Computed values

Calculations on the decomposition of adsorbed SiI3N(C(CH3)(NCH(CH3)2))(CH(CH3)2) to adsorbed SiI2N(C(CH3)(NCH(CH3)2))(CH(CH3)2) and an adsorbed iodine atom on the Co/Si-terminated (110) surface of CoSi2 with RPBE//rev-vdW-DF2 (remark: not checked against measurements; a lower, chelated state may have been missed) yield a reaction energy at infinite separation of the adsorbed species of -1.18 eV.
Calculations on an O vacancy holding one H in amorphous In-Si oxide (In:Si = 5:1) (average of 5 sites, each surrounded by 2 In + 1 Si) with DFT-HSE06 (remark: a learned potential made the glass; not checked against measurements; the RPA puts such levels lower in energy; some of its traps are shallow in r2SCAN, and may ionise in a larger cell; leaves out sites that trap nothing; at some sites another trap is over 1 eV lower) yield an E_CBM - E(+1/-1) of -1.09 eV and an energy of the conduction band minimum relative to the (+1/-1) transition level, after any downhill hop at each charge of -1.12 eV.
Calculations on the reaction Al(CH3)2(Cp)* → Al(CH3)2* + (Cp)* on Al-terminated RuAl(100) with harmonic transition-state theory on optB88-vdW//rev-vdW-DF2 (remark: the same calculation in rev-vdW-DF2 missed its lab check on barriers; an adsorbate's ring lies on the surface, and has nearly left its metal) yield a log10(k1/s⁻¹), forward step, T = 200 °C of 11.3, a log10(k1/s⁻¹), forward step, T = 300 °C of 11.7 and a log10(k1/s⁻¹), forward step, T = 400 °C of 12.0.
With DFT-r2SCAN, we obtain for the 13 O atoms (those within 4 Å of the defect) at an O vacancy holding one H (charge +1; as H on metal; the missing O was bonded to 2 In and 2 Zn; nearest metals Zn at 2.0 Å, In at 2.1 Å, Zn at 2.1 Å, In at 2.5 Å and Zn at 2.9 Å) in amorphous ternary oxide containing indium and zinc in a mole ratio of 1 to 2 (remark: not checked against measurements; a learned potential made the glass; without the cell's charged background, about 0.2 eV higher per unit of positive charge) an average initial-state O 1s core-level binding energy shift relative to the same atoms in the defect-free structure of 0.04 eV.
With HSE06 on r2SCAN geometries, we obtain for InSb (F-43m) with C on 6.25% of the Sb sites (9.0×10²⁰ cm⁻³) (periodic array of neutral dopants, at the undoped r2SCAN+rVV10 lattice, no spin-orbit coupling) (remark: this method missed its lab check) a ΔEBM (pristine host, rigid-band model, equal hole density) of 0.608 eV, an optical m* (undoped host, RBA, same hole density p) of 0.393 m_e and an unscreened plasma energy of the undoped host in the rigid-band approximation at the same hole concentration of 1.78 eV.
With rev-vdW-DF2, we obtain for MoCl4 on Mo(110) with 14.3 preadsorbed Al atoms per nm² (periodic surface cell of 1.12 square nanometres) (remark: it may split as it lands) a net charge of the adsorbed species by Bader analysis of -3.04 e, a Δφ on adsorption of 0.28 eV and a highest adsorbate normal-mode frequency (harmonic approximation) of 313 1/cm.
Calculations on an ordered monolayer of the carboxylic acid C13H26O2 (R-COOH → RCOO* + ½ H2, R = dodecyl) on bare WC(0001), ending in W with optB88-vdW on rev-vdW-DF2 geometries (remark: this kind of calculation missed its lab check; at one density or more, a carboxylate has bent over, and binds through its carbon too) yield a most stable coverage by energy per molecule (among 3.9, 4.55 and 5.47) of 5.47 molecules/nm².
Calculations on an O vacancy near the SiO2/polar-Al0.25Ga0.75N interfaces (1.4 Å into the amorphous SiO2 from interface 1, the metal face, (0001), of Al0.25Ga0.75N against SiO2, total charge +1, reaction: H in the O vacancy → the vacancy + H on a nearby anion) with HISS + transition-state theory with a kT/h prefactor (remark: one path at one site in one model; not checked against measurements) yield a log10(k_forward [s⁻¹]), ZPE included, at 125 °C of -27.9 and a log10(k_forward [s⁻¹]), ZPE included, at 400 °C of -11.0.